Simulation summary

one Sn dopant at a first-layer Mo lattice site of the Mo(100) slab | rev-vdW-DF2 | h_Sn above the clean-surface top atomic plane: 0.45 Å | Sn offset from the lattice site: 0.50 Å | r(Sn–nearest Mo): 2.95 Å | Bader effective charge of Sn: -0.18 e | maximum host-atom displacement Δr_max: 0.22 Å
amorphous InGaZnO₄ quenched at 270 K/ps, Ga atom (bonded to 4 O; 3.37 Å from the defect) at interstitial H (charge -1; as H on metal; nearest metals In at 1.8 Å, In at 2.8 Å, Zn at 3.1 Å, Ga at 3.1 Å and Zn at 3.3 Å) | HSE06 on r2SCAN geometries (remark: such values missed their lab check; a learned potential made the glass; usually not the lowest form at this charge) | ⁷¹Ga NMR quadrupolar coupling parameter C_Q: -22.5 MHz
β-gallium oxide (space group C2/m, monoclinic), Ta at the Ga position, defect with net charge +2 on a six-coordinate (octahedral) Ga site | DFT (PBEsol) | tantalum–oxygen separation for the 5th to 6th closest neighbouring oxygen atoms: 2.08 Å | radial spring constant between tantalum and the 5th to 6th closest oxygen atoms: 4.2 eV/Å²
Pca21-phase ZrO₂ with germanium on 3.12% of its cation sites and charge-uncompensated vacancies on 1.56% of its O sites, no applied stress, random alloy modelled by one Zr₃₁GeO₆₃ SQS, single-domain, axis convention: 1 the longest axis, 3 parallel to P on the fluorite-referenced branch | HSE06 hybrid DFT (remark: not checked against measurements) | 33 component of the piezoelectric strain tensor d: -1.8 pm/V | 31 component of the piezoelectric strain tensor d: -4.2 pm/V | 32 component of the piezoelectric strain tensor d: -2.8 pm/V | 15 component of the piezoelectric strain tensor d: -5.0 pm/V | 24 component of the piezoelectric strain tensor d: 7.5 pm/V | d33,f with in-plane substrate clamping, along c: -3.77 pm/V
the reaction CH2C* → CHC* + H* on Ru(10-11) | RPBE//rev-vdW-DF2 (remark: not checked against measurements) | surface reaction energy ΔE, each adsorbate in its own cell: -0.21 eV
the reaction Al(N(CH3)2)* → Al* + N(CH3)2* on Al-terminated θ-CuAl2(001) | RPBE//rev-vdW-DF2 | intrinsic activation energy of the surface step, from the adsorbed reactant: 0.49 eV
amorphous 2:2:1 indium-gallium-zinc oxide, O atom (bonded to 1 In, 1 Ga and 2 Zn at 1.81 to 2.44 Å), quenched, defect-free, sample ID 6 | r2SCAN meta-GGA (remark: such values missed their lab check; a learned potential made the glass) | ¹⁷O NMR quadrupolar coupling parameter C_Q: 2.93 MHz | EFG tensor asymmetry: 0.85
atomic P adsorbed on Si-terminated PtSi(011) (axes b < a < c) | rev-vdW-DF2 | total net Bader charge summed over the adsorbate atoms: -0.40 e | adsorption-induced work function change at a coverage of one adsorbate per 1.58 nm²: 0.01 eV | highest adsorbate normal-mode frequency (harmonic approximation): 347 cm^-1
an isolated pair of neutral Co and Sr atoms, lowest electronic state found, head-on collision, by centre-of-mass energy | scalar-relativistic MP2 (remark: not checked against measurements) | r_min at 100 eV: 1.000 Å | r_min at 300 eV: 0.798 Å | r_min at 1000 eV: 0.588 Å | r_min at 3000 eV: 0.4077 Å
pentatitanium trisilicide (Ti₅Si₃) (space group P6₃/mcm, hexagonal), Si self-interstitial | r2SCAN meta-GGA (remark: not checked against measurements; a lower path may exist; uses lower magnetic states in which it wasn't relaxed) | in-plane migration volume ΔVm (basal plane): 4.8 Å³ | Vineyard attempt frequency in the basal plane: 280 THz | absolute value of the imaginary vibrational frequency at the transition state for diffusion within the basal plane: 1.1 THz
niobium gallium carbide MAX phase (space group P6₃/mmc, hexagonal), cell and coordinates from the r²SCAN meta-GGA | r2SCAN meta-GGA | ρ₀λ product along a (constant mean free path approximation): 10.8 ×10⁻¹⁶ Ω m² | ρ₀λ product along c (constant mean free path approximation): 24.6 ×10⁻¹⁶ Ω m² | ρ·λ (constant-MFP model, with ρ taken as 3/Tr σ): 13.3 ×10⁻¹⁶ Ω m²
clean TiN (100) facet, full inhibitor layer of benzotriazole (bound by benzotriazole → C6H4N3* + ½ H2), surface cell area 1.78 nm², 5.0 molecules nm⁻² | r2SCAN+rVV10 (remark: this method missed its lab check on layers' densities and losses; its electronic state is in doubt) | average reaction energy per molecule: -2.02 eV | energy change on re-adsorption of the most loosely bound inhibitor molecule: -1.25 eV
near-interfacial oxygen vacancy in the HfSiO₄/Si(001) system, 0.4 Å into the amorphous HfSiO4 from interface 1, the upper (001) face of Si against HfSiO4, at a site bonded to 1 Hf + 1 Si, Fermi level at the VBM of Si, against O2 molecules | r2SCAN meta-GGA (remark: one site in one model; a lower structure may be missing; not checked against measurements) | formation energy (q = +2): 5.61 eV
gaseous NO2, name: nitrogen dioxide | CCSD(T)//ωB97X-D3(BJ) | EA (adiabatic): 2.26 eV
amorphous GaZnO_x (Ga/Zn = 1/1), Zn atom (neighbours O at 1.92, 1.96 and 1.97 Å; H at 1.68 and 1.78 Å; nearest metal Ga at 3.10 Å; 1.68 Å from the defect) at an O vacancy holding two H (charge +1; as two H on metals; the missing O was bonded to 2 Ga and 1 Zn; nearest metals Ga at 2.0 Å, Zn at 2.0 Å, Ga at 2.4 Å, Zn at 3.1 Å and Ga at 3.2 Å) | HSE06 on r2SCAN geometries (remark: a learned potential made the glass; the structure isn't a minimum in HSE06; the isotropic part lacks core polarization; this form is never the stable one in HSE06) | contact hyperfine coupling to the Zn-67 nucleus: -36.4 MHz | principal ⁶⁷Zn hyperfine coupling constant of smallest magnitude: -25.4 MHz | principal ⁶⁷Zn hyperfine coupling constant of intermediate magnitude: -36.2 MHz | ⁶⁷Zn hyperfine coupling Azz (largest-magnitude principal value): -47.7 MHz
HfCp(NMe2)3 adsorbed on hydroxylated wurtzite ZnO(10-10), with 3.0 terminal OH, 3.0 bridging OH and 3.0 H2O per nm², associative (non-dissociative) adsorption at 0.75 nm⁻² | r2SCAN+rVV10 (remark: not checked against measurements; at best metastable, as a reacted form is lower in r2SCAN+rVV10) | adsorption energy E_ads (negative = exothermic): -1.01 eV
layer of atomic H on the Al/Rh-terminated RhAl(110) surface, H coverage of 10.6 atoms/nm² | rev-vdW-DF2 (remark: this method missed its lab check on pure metals) | mean adsorption energy per H atom (H taken from gaseous ½ H2, negative if exothermic): -0.31 eV
H interstitial in 4:2:3 (In:Ga:Zn) amorphous In-Ga-Zn oxide, mean across sites | HISS + transition-state theory with r2SCAN prefactors (remark: a learned potential made the glass; not checked against measurements) | log10 proton-transfer rate constant (s⁻¹) at 100 °C, O–H···O → O···H–O, lowest-barrier hop, q = +1: 4.3 | log10 proton-transfer rate constant (s⁻¹) at 250 °C, O–H···O → O···H–O, lowest-barrier hop, q = +1: 6.8 | log10 proton-transfer rate constant (s⁻¹) at 400 °C, O–H···O → O···H–O, lowest-barrier hop, q = +1: 8.2
TaN (space group P-6m2), free-standing 1.3 nm thick (0001) film, 9 atomic layers, both faces Ta-terminated | PBEsol on rescaled r2SCAN geometries (remark: functionals differ widely on its moments) | highest atom-resolved magnetic moment: 0.00 Bohr magnetons
indium phosphide (InP) (space group F-43m, cubic), (111) CTB, rotation twin, +3% strain along the plane normal (tension positive), mechanical work at that constant stress taken into account | LDA on r2SCAN geometries (remark: not checked against measurements) | fault energy per unit area: 8.4 mJ/m²
germanium (Ge), substitutional Si impurity paired with the F interstitial, at the measured lattice, charge +1, atom: Ge with 1 F at 1.99 Å and 3 Ge at 2.42 Å, 2.0 Å from the defect | HSE06 ΔSCF on r2SCAN geometries (remark: such values missed their lab check; one k-point can split like atoms by about 0.3 eV) | change in germanium 2p binding energy from its perfect-crystal value: 1.08 eV
baddeleyite-type hafnium oxide, Sn at the Hf position, charge +1, spin 1/2, about C1 symmetry, nucleus: Hf with 7 O at 2.04 to 2.24 Å, 2.24 Å from the atom with the most spin | PBEsol on HSE06 geometries (remark: the isotropic part lacks core polarization) | A_iso(¹⁷⁷Hf): -9.89 MHz | dipolar ¹⁷⁷Hf hyperfine coupling constant T (A∥ = a_iso + 2T): -0.34 MHz
amorphous SiO2 with 4.1 OH per nm², benzoic acid adsorbed, 1.45 nm² cell, gas at 10 Pa | transition-state theory on optB88-vdW//r2SCAN+rVV10 (remark: not checked against measurements; one patch of a glass that a learned potential made; the slab has a lower form) | base-10 logarithm of the equilibrium fractional coverage of the intact adsorbate at 250 °C, without reactions: -0.4
dimolybdenum nitride (Mo₂N) (space group I4₁/amd, tetragonal), randomly distributed Si_Mo substitutional defects, 18% of Mo sites, equivalent to 12.0 per 100 total lattice sites, no thermal vibrations, isotropic average | LDA + Kubo-Greenwood on PBEsol geometries (remark: not checked against measurements; the perfect host distorts too; even the perfect host changes shape in PBEsol, so it may not keep this structure; a cell changed shape, which a film might not allow) | residual electrical resistivity: 138 uOhm cm | residual electrical resistivity normalized by defect concentration: 12 μΩ cm per % of sites